Computed values

bare InAs(110), etch step *AsH + HF(g) → F (on 1 In) + *AsH-H (HF splitting its H-F bond; once the site has reacted with 1 HF), 1.57 nm² cell
functional: r2SCAN+rVV10
remark: the saddle covers only a later part of the step
As-H distance at the transition state (a bond that the reaction forms): 1.62 Å
scissile F–H bond length in the transition structure: 1.40 Å